Simulation summary

With HSE06//r²SCAN+rVV10, we obtain for the reaction O(surface) + 2 HBr(g) → 2 Br(surface) + H2O(g) on clean rutile SnO2(110) surface after O → 2 Br exchange at 1.6 O sites per nm² (1.29 nm² supercell) (remark: not checked against measurements; sensitive to the slab's thickness) an average reaction energy from zero to this coverage of -2.20 eV and an avg. reaction energy, initial coverage 0.8 nm⁻², final coverage as stated of -2.22 eV.
Calculations on the reaction O(surface) + 2 HCl(g) → 2 Cl(surface) + H2O(g) on initially bare α-quartz SiO2(0001), closed by siloxane bridges, after replacing 3.5 O per nm² by 2 Cl each (1.44 nm² cell) with RPBE//r²SCAN+rVV10 (remark: not checked against measurements; a rebuilt layer, which a real surface needn't reach) yield an average reaction energy from zero to this coverage of -0.30 eV and an avg. reaction energy, initial coverage 2.8 nm⁻², final coverage as stated of -0.18 eV.
Calculations on the reaction 1/2 F2(g) → F(surface) on niobium (110) surface, bare before adsorption, with 13.0 × 10¹⁴ F atoms/cm² adsorbed (0.92 nm² supercell) with r²SCAN+rVV10 (remark: this method missed its lab check) yield an average reaction energy from zero to this coverage of -5.14 eV and an avg. reaction energy, initial coverage 9.8 nm⁻², final coverage as stated of -5.14 eV.
Calculations on the reaction HBr(g) → HBr(surface, split or whole) on SrO-terminated (001) surface of tetragonal SrTiO3, bare before adsorbing 9.9 HBr per nm² (1.21 nm² supercell) with rev-vdW-DF2//r²SCAN+rVV10 (remark: not checked against measurements; a lower structure may exist; a rebuilt layer, which a real surface needn't reach) yield an average reaction energy from zero to this coverage of -1.66 eV and an avg. reaction energy, initial coverage 7.4 nm⁻², final coverage as stated of -1.17 eV.
Calculations on the reaction HF(g) → HF(surface, split or whole) on 4H-SiC(000-1) slab whose top C atoms each carry one H, after adsorbing 3.1 HF per nm² (0.98 nm² supercell) with RPBE//r²SCAN+rVV10 (remark: r2SCAN+rVV10 missed its lab check on metals; a rebuilt layer, which a real surface needn't reach; on the hexagonally stacked one of this polytype's two terraces) yield an average reaction energy from zero to this coverage of -0.86 eV and an avg. reaction energy, initial coverage 2.0 nm⁻², final coverage as stated of -1.54 eV.
Calculations on the reaction N(surface) + 3/2 F2(g) → 3 F(surface) + 1/2 N2(g) on GaN(10-10), with one F on each top Ga and one H on each top N, after replacing 1.0 N per nm² by 3 F each (0.99 nm² cell) with rev-vdW-DF2//r²SCAN+rVV10 (remark: not checked against measurements; a rebuilt layer, which a real surface needn't reach) yield an average reaction energy from zero to this coverage of -7.88 eV.
Calculations on the reaction 1/2 H2(g) → H(surface) on β-Si3N4(10-10) with 4.5 × 10¹⁴ H atoms/cm² adsorbed on the previously clean surface (1.32 nm² supercell) with RPBE//r²SCAN+rVV10 (remark: not checked against measurements; a rebuilt layer, which a real surface needn't reach) yield an average reaction energy from zero to this coverage of -1.50 eV and an avg. reaction energy, initial coverage 3.0 nm⁻², final coverage as stated of -1.55 eV.
With (RPA+rSE)@PBEsol//r²SCAN+rVV10, we obtain for the reaction HF(g) → HF(surface, split or whole) on α-Al2O3(1-102) (initially bare) at a coverage of 1.6 HF/nm² (1.22 nm² supercell) (remark: not checked against measurements) an average reaction energy from zero to this coverage of -2.22 eV.
Calculations on the reaction 1/2 Cl2(g) → Cl(surface) on palladium (111) surface, bare before adsorption, with 5.1 × 10¹⁴ Cl atoms/cm² adsorbed (0.79 nm² supercell) with rev-vdW-DF2//r²SCAN+rVV10 (remark: r2SCAN+rVV10 missed its lab check; its electronic state is in doubt; r2SCAN+rVV10's magnetism here may be an artefact) yield an average reaction energy from zero to this coverage of -1.78 eV and an avg. reaction energy, initial coverage 3.8 nm⁻², final coverage as stated of -1.70 eV.
With RPBE//r²SCAN+rVV10, we obtain for the reaction HCl(g) → Cl(surface) + 1/2 H2(g) on rhodium (100) surface, bare before adsorption, with 13.9 × 10¹⁴ Cl atoms/cm² adsorbed (1.15 nm² supercell) (remark: r2SCAN+rVV10 missed its lab check; a rebuilt layer, which a real surface needn't reach; r2SCAN+rVV10's magnetism here may be an artefact) an average reaction energy from zero to this coverage of -0.03 eV.
With rev-vdW-DF2//r²SCAN+rVV10, we obtain for the reaction H2O(g) → O(surface) + H2(g) on O-covered CoSi2(111), Si-Co-Si trilayer terminated (3.6 O per nm², starting from the bare surface) (1.10 nm² supercell) (remark: not checked against measurements; a rebuilt layer, which a real surface needn't reach) an average reaction energy from zero to this coverage of -1.07 eV.
Calculations on the reaction F(g) → F(surface) on F adsorbed on clean Si(111)-2×2 (adatom and rest-atom structure), 2.6 atoms/nm² (1.53 nm² supercell) with r²SCAN+rVV10 (remark: this method missed its lab check on metals; a rebuilt layer, which a real surface needn't reach) yield an average reaction energy from zero to this coverage of -5.80 eV.
With rev-vdW-DF2//r²SCAN+rVV10, we obtain for the reaction HCl(g) → HCl(surface, split or whole) on Ge(111)-H surface (one H on each top Ge atom) at an adsorbed HCl coverage of 3.2 per nm² (1.25 nm² supercell) (remark: r2SCAN+rVV10 missed its lab check on metals; a rebuilt layer, which a real surface needn't reach) an average reaction energy from zero to this coverage of -0.25 eV and an avg. reaction energy, initial coverage 2.4 nm⁻², final coverage as stated of -0.31 eV.
Calculations on the reaction O(g) → O(surface) on O-adsorbed GaAs(110) (θ = 17.7 O/nm², initially adsorbate-free surface) (1.35 nm² supercell) with RPBE//r²SCAN+rVV10 (remark: r2SCAN+rVV10 missed its lab check on metals; a rebuilt layer, which a real surface needn't reach) yield an average reaction energy from zero to this coverage of -4.87 eV.
Calculations on the reaction O(g) → O(surface) on initially bare Si0.5Ge0.5(100)-p(2×2) with buckled dimers after adsorption of 13.1 O per nm² (1.23 nm² supercell) with HSE06//r²SCAN+rVV10 (remark: r2SCAN+rVV10 missed its lab check on metals; a rebuilt layer, which a real surface needn't reach; one random arrangement of the alloy) yield an average reaction energy from zero to this coverage of -6.73 eV.
With r²SCAN+rVV10, we obtain for the reaction O(surface) + H2S(g) → S(surface) + H2O(g) on S-substituted bixbyite Y2O3(111) (0.5 O per nm² replaced by S, starting from the bare surface) (1.94 nm² supercell) (remark: not checked against measurements) an average reaction energy from zero to this coverage of -0.34 eV.
Calculations on the reaction HF(g) → F(surface) + 1/2 H2(g) on copper (100) surface, bare before adsorption, with 7.9 × 10¹⁴ F atoms/cm² adsorbed (1.01 nm² supercell) with rev-vdW-DF2//r²SCAN+rVV10 (remark: r2SCAN+rVV10 missed its lab check) yield an average reaction energy from zero to this coverage of -0.19 eV.
Calculations on the reaction H2O(g) → O(surface) + H2(g) on diamond(111), with one H on each top C atom, after adsorbing 1.1 O per nm² (0.88 nm² supercell) with RPA@PBEsol//r²SCAN+rVV10 (remark: r2SCAN+rVV10 missed its lab check on metals) yield an average reaction energy from zero to this coverage of 0.88 eV.
With r²SCAN+rVV10, we obtain for the reaction HF(g) → HF(surface, split or whole) on fluorinated anatase TiO2(101), with 5.2 terminal F and 5.2 bridging F per nm², after adsorbing 0.9 HF per nm² (1.16 nm² cell) (remark: not checked against measurements) an average reaction energy from zero to this coverage of -0.25 eV.
Calculations on the reaction 1/2 F2(g) → F(surface) on tungsten (100) surface, bare before adsorption, with 20.0 × 10¹⁴ F atoms/cm² adsorbed (0.80 nm² supercell) with r²SCAN+rVV10 (remark: this method missed its lab check; a rebuilt layer, which a real surface needn't reach; r2SCAN+rVV10's magnetism here may be an artefact) yield an average reaction energy from zero to this coverage of -4.10 eV and an avg. reaction energy, initial coverage 15.0 nm⁻², final coverage as stated of -2.92 eV.
Calculations on the reaction 1/2 O2(g) → O(surface) on iridium (100) surface, bare before adsorption, with 6.8 × 10¹⁴ O atoms/cm² adsorbed (1.18 nm² supercell) with rev-vdW-DF2//r²SCAN+rVV10 (remark: r2SCAN+rVV10 missed its lab check) yield an average reaction energy from zero to this coverage of -2.12 eV and an avg. reaction energy, initial coverage 3.4 nm⁻², final coverage as stated of -2.13 eV.
With HSE06//r²SCAN+rVV10, we obtain for the reaction N(g) → N(surface) on initially bare InP(110), after adsorbing 1.4 N per nm² (1.47 nm² cell) (remark: r2SCAN+rVV10 missed its lab check on metals; a rebuilt layer, which a real surface needn't reach; this coverage is unstable against its neighbours, or a lower structure was missed) an average reaction energy from zero to this coverage of -4.06 eV.
With RPBE//r²SCAN+rVV10, we obtain for the reaction O(surface) + 1/2 S2(g) → S(surface) + 1/2 O2(g) on initially bare MgO(100) in which 2.8 O per nm² have been substituted by S (1.41 nm² supercell) (remark: not checked against measurements) an average reaction energy from zero to this coverage of 2.00 eV.